{"compound": "SnHPO₄", "space_group": "P2₁/c", "method": "G0W0@r²SCAN, before the exciton", "theoretical E_g (G0W0, no excitonic correction) [eV]": 5.71}
{"compound": "KTaO3", "space_group": "Pm-3m", "method": "G0W0@r²SCAN, before the exciton", "theoretical E_g (G0W0, no excitonic correction) [eV]": 3.88}
{"compound": "K₂Cl₂O₆", "space_group": "P2₁/m", "method": "G0W0@r²SCAN, before the exciton", "theoretical E_g (G0W0, no excitonic correction) [eV]": 7.33}
{"compound": "SrBe₂P₂O₈", "space_group": "P3̄", "method": "G0W0@r²SCAN, before the exciton", "theoretical E_g (G0W0, no excitonic correction) [eV]": 9.35}